Simulation summary

With LDA, we obtain for a neutral Mo vacancy (next to 3 S and 3 Se) in a sheet of Mo3S4Se2 (27-atom cell, from the pure elements) (remark: doubtful: it includes the strain energy of another functional's geometry) a formation energy of 6.81 eV. With PET-OMat-S (machine-learned potential), we obtain for V_Al⁰ in AlGa3N4 (#215) (32-atom cell, chemical potentials of the pure elements) a formation energy of 9.20 eV.